First-principles data

- TaSbO5 (No. 107): DFT-LDA formation energy per atom -2.07 eV/atom
- MnAs (Pnma): r²SCAN (remark: doubtful: this method may have relaxed the cell to another structure than the given one) formation energy per atom -0.47 eV/atom [measured: MnAs (P63/mmc): formation enthalpy -13.7 kcal/mol (298 K)]
- CdZnSeTe (No. 160): SevenNet-0 (machine-learned potential) formation energy per atom -0.57 eV/atom
- AgMo3 (No. 65): SevenNet-l3i5 (machine-learned potential) formation energy per atom 0.23 eV/atom
- GeGa2Te4 (No. 119): PET-MAD-S 1.6 (machine-learned potential) formation energy per atom -0.06 eV/atom
- RuNi3Si8 (P4/mmm): GGA-PBE formation energy per atom -0.36 eV/atom
- ordered InSb0.625As0.375 (No. 6): GGA-PBE formation energy per atom -0.14 eV/atom
- TaInS2 (No. 194): GGA-PBEsol formation energy per atom -0.95 eV/atom
- AgVF4 (No. 15): PBE+U formation energy per atom -2.56 eV/atom
- ScGa3Al2N6 (P3m1): PET-MAD-S 1.6 (machine-learned potential) formation energy per atom -1.17 eV/atom
- HgMg2Te3 (P3m1): PET-OMat-S (machine-learned potential) formation energy per atom -0.63 eV/atom
- AgScSe2 (No. 166): DFT-LDA (remark: doubtful: it includes the strain energy of another functional's geometry) formation energy per atom -0.99 eV/atom
- SrZrPd4Ga4 (No. 99): r²SCAN (remark: doubtful: it includes the strain energy of another functional's geometry) formation energy per atom -0.66 eV/atom
- Cd2MnO4 (No. 142): PBE+U formation energy per atom -1.49 eV/atom
- ordered Sc0.75In0.25N (No. 221): DFT-LDA formation energy per atom -1.69 eV/atom
- IrNi2CuAl2 (No. 115): GGA-PBEsol formation energy per atom -0.10 eV/atom
- AuScTe2 (No. 123): PET-MAD-S 1.6 (machine-learned potential) formation energy per atom -0.48 eV/atom
- GeSSe (P21/m): r²SCAN (remark: doubtful: it includes the strain energy of another functional's geometry) formation energy per atom -0.19 eV/atom
- CdZnIn4O8 (No. 216): GGA-PBE (remark: doubtful: it includes the strain energy of another functional's geometry) formation energy per atom -1.45 eV/atom
- Fe2NiP2O8 (No. 14): PBE+U formation energy per atom -2.25 eV/atom
- B2NP (No. 187): DFT-LDA formation energy per atom 0.02 eV/atom
- ordered W0.5Mo0.5Co3 (No. 123): GGA-PBE formation energy per atom -0.03 eV/atom
- Pr3MnZn10 (No. 47): GGA-PBE formation energy per atom -0.18 eV/atom
- β-copper(I) iodide (No. 164): r²SCAN+D3(BJ) formation energy per atom -0.35 eV/atom [measured: CuI (marshite, F-43m): formation enthalpy -67.8 kJ/mol (298 K)]
- KBiNb2O6 (No. 121): SevenNet-0 (machine-learned potential) formation energy per atom -2.09 eV/atom
- HfZrTi2O8 (No. 3): r²SCAN formation energy per atom -3.51 eV/atom
- HgMgSeTe (No. 123): PET-OMat-S (machine-learned potential) formation energy per atom -0.47 eV/atom
- TiSnS3Se (No. 156): GGA-PBEsol (remark: doubtful: it includes the strain energy of another functional's geometry) formation energy per atom -0.82 eV/atom
- lithium bismuthate (LiBiO3) (No. 167): MACE-MPA-0 (machine-learned potential) formation energy per atom -1.34 eV/atom
- YVB4 (No. 47): GGA-PBE (remark: doubtful: it includes the strain energy of another functional's geometry) formation energy per atom -0.61 eV/atom
- Ba2MnCrO6 (P4/mmm): GGA-PBEsol (remark: not the ground state) formation energy per atom -2.33 eV/atom
- Ta2TiCN2 (No. 38): DFT-LDA formation energy per atom -1.16 eV/atom